Calculated properties

r2SCAN+rVV10//rev-vdW-DF2 gives the reaction cyclo[C(CH3)CH2CH2CH2CH2]* → cyclo[C(CH3)CH2CH2CH2CH]* + H* on Sc/Si-terminated ScSi(010) (axes c < a < b) (remark: the same calculation in rev-vdW-DF2 missed its lab check) an activation barrier from the adsorbed reactant of 0.85 eV.

RPBE//rev-vdW-DF2 predicts that the reaction SiH2I2* → SiHI2* + H* on Ni-terminated δ-Ni2Si(100) (axes b < a < c) precovered with 5.7 Cl per nm² (1.05 nm² cell) (remark: an adsorbed state may be short-lived; it may split as it lands) has an activation barrier from the adsorbed reactant of 0.23 eV.

RPBE//rev-vdW-DF2 gives the surface reaction Rh(MeNC(Me)NMe)(CO)2(a) → Rh(CH3NC(CH3)NCH2)(CO)2(a) + H(a) on Rh(111) with a preadsorbed Si density of 10.2 nm⁻² (1.57 nm² cell, Me-amd: N,N'-dimethylacetamidinate) (remark: the surface itself rearranges) an activation barrier from the adsorbed reactant of 1.56 eV.

r2SCAN+rVV10//rev-vdW-DF2 predicts that the surface reaction WO(C6H6)_ads → W(C6H6)_ads + O_ads on single-crystal W(110) (remark: the same calculation in rev-vdW-DF2 missed its lab check; an adsorbate's ring lies on the surface, and has nearly left its metal; the barrier may be far too high, as the path may not begin at the reactant's lowest pose) has an activation barrier from the adsorbed reactant of 1.09 eV.

RPBE//rev-vdW-DF2 predicts that SiH3N(CH3)2* ⟶ SiH2N(CH3)2* + H* on a 5.1 nm⁻² F-precovered, Si-terminated PtSi(011) surface (b < a < c) (1.58 nm² surface supercell) (remark: the surface itself rearranges; the layer rearranges into a higher form than its reference, and a lower one may exist; DFT didn't follow the whole path) has an activation barrier from the adsorbed reactant of 1.01 eV and an energy of the transition state less that on the clean surface, both relative to the gas of 0.94 eV.

optB88-vdW//rev-vdW-DF2 gives CH3CHCH2_ads → CH3CHCH_ads + H_ads on silicon-terminated Mo5Si3(110) (remark: the same calculation in rev-vdW-DF2 missed its lab check) an activation barrier from the adsorbed reactant of 0.82 eV and an energy of the transition state relative to the gas-phase reactant of -0.57 eV.

rev-vdW-DF2 gives Mo(acac)3* → Mo(CH3C(O)CC(CH3)O)(acac)2* + H* on Zn-modified Mo(110) (Zn coverage 14.3 nm⁻²) (1.75 nm² cell, acac: acetylacetonate) (remark: this method missed its lab check on clean surfaces' barriers) an activation barrier from the adsorbed reactant of 1.73 eV and an energy of the transition state relative to the gas-phase reactant of 1.09 eV.

RPBE//rev-vdW-DF2 gives the reaction OH* → H* + O* on Si-terminated IrSi(011) (axes b < a < c) precovered with 15.3 Si per nm² (1.57 nm² surface supercell) (remark: the barrier may be too high, as the path starts above the reactants' lowest state; the surface itself rearranges; the layer is metastable) an activation barrier from the adsorbed reactant of 1.20 eV and an energy of the transition state less that on the clean surface, both relative to the gas of -0.46 eV.